Simulation summary

hexagonal NaPd3Te2 [P6/mmm] / r²SCAN+rVV10 / magnetic moment: 0.00 μB per atom
Ni2GeP5 [C2/m] / r2SCAN / magnetic moment: 0.00 μB per atom
rhombohedral CsNa2Ag3Sb2 [R-3m] / r²SCAN+rVV10 / magnetic moment: 0.00 μB per atom
hexagonal Sr2IrSiC6 [P-6m2] / r2SCAN / magnetic moment: 0.00 μB per atom
rhombohedral K4ZnSb2 [R-3m] / r²SCAN+rVV10 / magnetic moment: 0.00 μB per atom
Ag2InS2Cl [Cmc21] / r²SCAN+rVV10 / magnetic moment: 0.00 μB per atom
rhombohedral AgBi2 [R3m] / r2SCAN / magnetic moment: 0.00 μB per atom
cubic PbI2 (lead(II) iodide) [Pn-3m] / r²SCAN+rVV10 / magnetic moment: 0.00 μB per atom
cubic NaPdH3 [Pm-3m] / r2SCAN / magnetic moment: 0.00 μB per atom
cubic lanthanum titanium trioxide [Pm-3m] / r2SCAN / magnetic moment: 0.06 μB per atom; vs expt.: LaTiO3 (phase not stated): saturation moment per atom = 0.0014 μB (4.2 K, weak ferromagnet)
monoclinic ReAlSi [Cm] / r²SCAN+rVV10 / magnetic moment: 0.00 μB per atom
Ir2Al2Ge [P-3m1] / r2SCAN / magnetic moment: 0.00 μB per atom
trigonal BaBe2(PO4)2 [P-3] / r2SCAN / magnetic moment: 0.00 μB per atom
IrTeI [P-3m1] / r²SCAN+rVV10 / magnetic moment: 0.00 μB per atom
orthorhombic BaSiO3 (barium metasilicate) [Cmc2_1] / r2SCAN / magnetic moment: 0.00 μB per atom
orthorhombic YSI [Pmmn] / r²SCAN+rVV10 / magnetic moment: 0.00 μB per atom
orthorhombic Li2TlO(OH) [Amm2] / rev-vdW-DF2 / magnetic moment: 0.00 μB per atom
cubic RbLiGeF6 [F-43m] / r2SCAN / magnetic moment: 0.00 μB per atom
Cs2NaInCl6 [Fm-3m] / r²SCAN+rVV10 / magnetic moment: 0.00 μB per atom
rhombohedral PtB2 (platinum diboride) [R-3m] / r2SCAN / magnetic moment: 0.00 μB per atom
tetragonal TlInS2 (thallium indium disulfide) [I-42d] / r2SCAN / magnetic moment: 0.00 μB per atom
hexagonal GST124 / r²SCAN+rVV10 / magnetic moment: 0.00 μB per atom
rhombohedral Lu2CI2 [R-3m] / r²SCAN+rVV10 / magnetic moment: 0.00 μB per atom
rhombohedral Cs6AgSn8 [R-3] / r²SCAN+rVV10 / magnetic moment: 0.06 μB per atom